Crystal  Case  Functional  Result
H-covered Si(001)-2×1, strained by −3.0% in its plane  reaction Si3H8(g) + H* → SiH3* + Si2H6(g) (exchange with a surface group; the molecule's Si atom gives one of its own H atoms to the leaving group, and takes the surface's) at a surface Si atom, 2.22 nm² cell  r2SCAN+rVV10  d(Si–Si) at the TS (bond formed) 3.59 Å; distance between Si and H at the transition state, the shorter of two bonds the reaction forms 1.62 Å; TS bond distance Si-H, longer of the two bonds formed in the reaction 2.26 Å; TS bond length of the Si–Si bond that is cleaved 2.83 Å; TS bond length of the shorter of the two Si–H bonds that are cleaved 1.52 Å; TS bond length of the longer of the two Si–H bonds that are cleaved 1.66 Å
Si(001)-(2×1):H surface, apart from the reacting sites  reaction Si3H8(g) → Si2H5* + SiH3* (dissociative adsorption; Si2H5 goes to the Si atom and SiH3 to the Ge atom) at neighbouring atoms of two dimers in one row (bare Si and bare Ge), 2.36 nm² supercell  r2SCAN+rVV10  d(Si–Si) at the TS (bond formed) 2.75 Å; transition-state interatomic distance of the Si–Ge bond made in the reaction 3.20 Å; TS bond length of the Si–Si bond that is cleaved 2.38 Å; lower bound on ν_imag at the transition state 39 cm^-1